Calculated properties

DFT (LDA) predicts that Cd_Zn in Hg3S4Zn [P-43m, No. 215] (substitution level 1/4) has a substitution energy E_sub of 0.50 eV.
DFT-PBEsol gives Si_Al (site 2 of 3) in Al3GaInN5 [Cm, No. 8] (substitution level 1/9) a substitution energy E_sub of 1.57 eV.